Crystal  System  Functional  Remark  Energy above the wurtzite film [meV per formula unit]
Al₀.₇₅Sc₀.₂₅N in the flat-layer P6_3/mmc-type hexagonal structure (planarity imposed), 16.7% of cation sites occupied by La  clamped to the wurtzite phase's (0001) plane at +3% biaxial strain, one quasi-random Al28Sc12La8N48 cell  GGA-PBEsol  not checked against measurements  146.2
layered hexagonal (held flat) Al0.67Sc0.33N with B on 8.33% of the cation sites  clamped to the wurtzite phase's (0001) plane at -1% biaxial strain, one quasi-random Al28Sc16B4N48 cell  r²SCAN+rVV10  not checked against measurements  227.3
AlN, layered hexagonal, buckling suppressed by constraint, cation-site dopants Zn (8.33%) and Si (8.33%)  clamped to the wurtzite phase's (0001) plane at -1% biaxial strain, one quasi-random Al40Zn4Si4N48 cell  GGA-PBEsol  not checked against measurements  490.3
GaN in the flat-layer P6_3/mmc-type hexagonal structure (planarity imposed), 41.7% of cation sites occupied by Sc  clamped to the wurtzite phase's (0001) plane at -2% biaxial strain, one quasi-random Ga28Sc20N48 cell  HSE06 on r²SCAN+rVV10 geometries  not checked against measurements  396.3
GaN in the flat-layer P6_3/mmc-type hexagonal structure (planarity imposed), 16.7% of cation sites occupied by Sc  clamped to the wurtzite phase's (0001) plane at -3% biaxial strain, one quasi-random Ga40Sc8N48 cell  r²SCAN  not checked against measurements  582.0
layered hexagonal (held flat) AlN  clamped to the wurtzite phase's (0001) plane at -3% biaxial strain  LDA  not checked against measurements  685.1
AlN in the flat-layer P6_3/mmc-type hexagonal structure (planarity imposed), 8.33% of cation sites occupied by B  clamped to the wurtzite phase's (0001) plane at -2% biaxial strain, one quasi-random Al44B4N48 cell  r²SCAN+rVV10  not checked against measurements  527.3
ZnO in the flat-layer P6_3/mmc-type hexagonal structure (planarity imposed), 50% of cation sites occupied by Mg  clamped to the wurtzite phase's (0001) plane at 0% biaxial strain, one quasi-random Zn24Mg24O48 cell  HSE06 on r²SCAN+rVV10 geometries  not checked against measurements  206.7
GaN in the flat-layer P6_3/mmc-type hexagonal structure (planarity imposed), 8.33% of cation sites occupied by La  clamped to the wurtzite phase's (0001) plane at +3% biaxial strain, one quasi-random Ga44La4N48 cell  HSE06 on r²SCAN+rVV10 geometries  not checked against measurements  398.0
GaN in the flat-layer P6_3/mmc-type hexagonal structure (planarity imposed), 8.33% of cation sites occupied by Lu  clamped to the wurtzite phase's (0001) plane at +1% biaxial strain, one quasi-random Ga44Lu4N48 cell  LDA  not checked against measurements  462.7
layered hexagonal (held flat) AlN with Gd on 33.3% of the cation sites  clamped to the wurtzite phase's (0001) plane at +2% biaxial strain, one quasi-random Al32Gd16N48 cell  HSE06 on r²SCAN+rVV10 geometries  not checked against measurements  279.2
AlN in the flat-layer P6_3/mmc-type hexagonal structure (planarity imposed), 16.7% of cation sites occupied by Y  clamped to the wurtzite phase's (0001) plane at -1% biaxial strain, one quasi-random Al40Y8N48 cell  r²SCAN+rVV10  not checked against measurements  466.1